At the r2SCAN ΔSCF on r2SCAN+rVV10 geometries level, a surface Ru atom (bonded to O and 9 Ru, and to O of the adsorbate; 1.1 Å below the adsorbate-free surface's top heavy atom; one of 2 alike) beside intact adsorbed butanal on Ru(0001)-(2×2) with 0.25 ML of O in hcp sites (surface coverage 0.99 nm⁻²) (remark: its lab check passed, but had no case like this) shows a binding energy of the Ru 3d5/2 photoemission line (zero at the Fermi level, calibrated using one measured line) of 280.24 eV, a ΔEB(Ru 3d5/2) relative to the substrate line of 0.25 eV, an initial-state Ru 3d5/2 chemical shift referenced to the substrate signal of 0.28 eV and a final-state (screening) contribution to the Ru 3d5/2 binding energy shift from the substrate line of -0.03 eV.